Computed values

Crystal	Case	Functional	Remark	Result
H interstitial (H_i) near the interface, m-HfO2(001) on a-SiO2	within amorphous SiO2, 6.3 Å off interface 1, attached to 1 O in charge state q = +1, to 1 Si in charge state q = -1	TASK	one site in one model; its depth differs with its charge; the same calculation in HSE06 missed its lab check	defect level (+1/-1) measured from the valence band edge of monoclinic HfO2 3.20 eV
reactant complex of the gas-phase oxidative addition Rh(C2H4)(acac) + CH3CH2I → Rh(C2H4)(C2H5)(acac)I	singlet; acac: acetylacetonate	r2SCAN-D4//ωB97X-D3(BJ)	not checked against measurements	enthalpy change from the free reactants at 298 K -111.1 kJ mol⁻¹
gaseous [FeBr2]2	-	PBE0-D3(BJ)	a ground state's spin is unsure	r_min(Fe–Br), centre to ligand 2.269 angstrom; longest Fe–Br coordination distance at the Fe center 2.440 angstrom; intrinsic atomic orbital charge on the central Fe 1.10 e; q_Bader(Fe), central atom 1.14 e; intramolecular distance between the two central atoms 3.097 angstrom
Ge(100) slab with HF uptake of 4.7 molecules per square nanometre, built from the bare p(2×2) surface with buckled dimers	removal of one surface atom as GeF(g), A = 1.28 nm² per surface cell	rev-vdW-DF2//r2SCAN+rVV10	not checked against measurements; a rebuilt layer, which a real surface needn't reach; an upper bound	removal energy of the most easily removed site found, with surface species providing any ligands 3.98 eV
gas-phase reaction cyclo[C(CH3)CH2CH2CH2CH2CH] → cyclo[C(CH3)CHCH2CH2CH2CH] + H	-	a collision-limit estimate on ωB97M-V//PBE0-D3(BJ) with Lindemann falloff	not checked against measurements	log k upper limit (base 10, k in s⁻¹) at 300 °C and 100 Pa N2 -14.7
cobalt disilicide	close-packed A-step edge (square microfacet) on the (111) face, C1 (fluorite) structure, non-reconstructed stepped (112) surface, whole Si-Co-Si sandwich outermost, stoichiometric one-layer steps between 8.7 Å terraces, energetically second most favourable edge in PBEsol halfway between the chemical potential limits, edge coordination down to 5 at Si	RPBE on rescaled PBEsol geometries	such dipoles came out smaller than the few measured ones	step dipole per period along the edge (positive values lower the work function) 0.255 D
bare W(110)	reaction Mo(C6H6)2 → C12H11Mo* + H* (by C-H scission) at a full inhibitor layer of acetic acid (bound by AcOH → C2H3O2* + ½ H2; 7.4 per nm²), 1.48 nm² cell, gas at 10 Pa	transition-state theory on rev-vdW-DF2//r2SCAN+rVV10	not checked against measurements; a structure isn't fully relaxed; from a constrained structure, not a true saddle; the final products' energy is unknown; the inhibitors move aside, over an unknown barrier; with estimated vibrations	base-10 logarithm of the per-site net rate in s⁻¹ at 150 °C, assuming no competing reactions -77.7; base-10 logarithm of the per-site net rate in s⁻¹ at 250 °C, assuming no competing reactions -63.0; base-10 logarithm of the per-site net rate in s⁻¹ at 350 °C, assuming no competing reactions -52.9
the gas-phase dissociation TiCl(OH)2 → Ti(OH)2 + Cl	-	PBE0-D3(BJ)//ωB97X-D3(BJ)	not checked against measurements	bond dissociation energy D_0 4.82 eV
the gas-phase dissociative electron attachment e⁻ + Nb(NMe2)4 → Nb(NMe2)3⁻ + NMe2	-	ωB97M-V//ωB97X-D3(BJ)	not checked against measurements; a ground state's spin is unsure	thermodynamic threshold (T = 0 K) 3.36 eV
amorphous Ga-Zn-O with Ga:Zn = 2:1	O atom (bonded to 1 Ga and 2 Zn; to 1 Ga and 3 Zn without the defect; 2.58 Å from the defect) at interstitial H (charge +1; as a hydroxyl; nearest metals Ga at 2.4 Å, Ga at 2.5 Å, Zn at 2.8 Å, Zn at 2.9 Å and Zn at 3.3 Å)	DFT-r2SCAN	such values missed their lab check; a learned potential made the glass; includes a lasting rearrangement of the glass	¹⁷O NMR quadrupolar coupling parameter C_Q 5.01 MHz; asymmetry parameter η of the electric field gradient tensor 0.66
bare TiN(100)	reaction MoCl5 → MoCl4* + Cl* at a full inhibitor layer of butanethiol (bound by BuSH → C4H9S* + ½ H2; 5.6 per nm²), less one molecule per cell,, 1.78 nm² cell	rev-vdW-DF2//r2SCAN+rVV10	not checked against measurements; other bonds change too; the inhibitors move aside, over an unknown barrier; the reference layer relaxed to a lower form; the top may be a constrained point on the way into the layer	transition-state energy relative to the separated reactants 0.52 eV; change in transition-state energy due to the inhibitor (inhibited − uninhibited, most favorable site on each) 5.35 eV
amorphous In-Ga-Zn oxide (In:Ga:Zn = 1:3:2)	Ga atom (bonded to 3 O and 1 H; to 4 O without the defect; 1.72 Å from the defect) at an O vacancy holding one H (charge +1; as H on metal; the missing O was bonded to 2 Ga and 1 Zn; nearest metals Ga at 2.0 Å, Ga at 2.0 Å, Zn at 2.9 Å, Ga at 3.2 Å and Ga at 3.3 Å)	HSE06 on r2SCAN geometries	such values missed their lab check; a learned potential made the glass	NQCC C_Q for Ga-71 25.0 MHz